formula  symmetry  system  functional  remark  result
hexagonal La2O3  P-3m1  (Hf_La–Zr_La) defect complex, charge +1, spin 1/2, about Cs symmetry, nucleus: Hf with 6 O at 2.12 to 2.14 Å, part of the defect, 4.0 Å from the atom with the most spin  HSE06  this charge is never the stable one  atomic spin population (Voronoi partitioning) 0.005 electrons; d-orbital spin population in the atom's PAW sphere 0.004 electrons
monoclinic HfO2  -  (Ba_Hf–V_O) defect complex, charge +1, spin 1/2, on the O site with 3 Hf at a mean 2.08 Å, about C1 symmetry, nucleus: Hf with 7 O at 2.02 to 2.32 Å, 4.81 Å from the atom with the most spin  HSE06  this charge is never the stable one  atomic spin population (Voronoi partitioning) 0.000 electrons
β-SiC  -  (B_C–B_Si) defect complex, 3C polytype, charge -1, spin 1/2, about C3v symmetry, nucleus: Si with 4 C at 1.89 to 1.90 Å, 4.66 Å from the atom with the most spin, mean of 3 alike  PBEsol on HSE06 geometries  -  atomic spin population (Voronoi partitioning) 0.020 electrons
ZrHfO4  Pc  point defect Ag_Hf, polar orthorhombic phase, Hf and Zr in alternate (001) planes, charge -2, spin 1/2, about C1 symmetry, nucleus: Hf with 7 O at 2.05 to 2.26 Å, 3.7 Å from the atom with the most spin  DD-PBE0 on HSE06 geometries  -  atomic spin population (Voronoi partitioning) 0.002 electrons
diamond cubic Si  Fd-3m  Au on Si's site next to Ge on Si's site, charge 0, spin 3/2, about C3v symmetry, nucleus: Au with 3 Si at 2.42 Å and 1 Ge at 2.52 Å, part of the defect and with the most spin  HSE06  the ground state is unsure  atomic spin population (Voronoi partitioning) 0.530 electrons; s-projected spin magnetization within the atom's PAW sphere -0.011 electrons; N_p↑ − N_p↓ in the atom's PAW sphere 0.246 electrons; d-orbital spin population in the atom's PAW sphere 0.111 electrons
monoclinic ZrO2  -  (F_O–Nb_Zr) defect complex, charge +1, spin 1/2, on the O site with 3 Zr at a mean 2.09 Å, about C1 symmetry, nucleus: Nb with 6 O at 1.99 to 2.22 Å and 1 F at 2.23 Å, part of the defect and with the most spin  r2SCAN on HSE06 geometries  -  atomic spin population (Voronoi partitioning) 0.763 electrons